DFT results

The reaction O-H* + SnMe4 → O-SnMe3* + CH4 (first ligand exchange) on non-crystalline InGaZnO4 bearing 6.9 surface OH groups per nm² (A_cell = 1.16 nm²) was studied in r2SCAN+rVV10 (remark: one patch of a glass that a learned potential made), where its ZPE correction to the activation energy relative to the adsorbed state equals -0.11 eV, its ΔZPE‡ relative to the separated reactants equals -0.10 eV, its ΔE_ZPE for reactant adsorption before reaction equals 0.01 eV and its ZPE correction to the reaction energy from separated reactants to separated products equals -0.04 eV.